Q: What does HSE06 hybrid DFT give for Ag2CdZn3Ga2S8 [P1, triclinic] (under 4 GPa pressure)?
A: The average volume per atom is 20.4 A^3/atom.

Q: What does r²SCAN+D3(BJ) give for Hf2SnS5Se [P3m1] (-3% biaxial strain in the (0001) plane)?
A: The average volume per atom is 21.9 A^3/atom.

Task: estimate the r2SCAN meta-GGA result for In5N2As3 [R3m, rhombohedral].
Answer: average volume per atom 22.9 A^3/atom

Task: estimate the DFT (PBEsol) result for PbAs2O6 [P-31m, trigonal] (under 7.5 GPa pressure).
Answer: average volume per atom 12.1 A^3/atom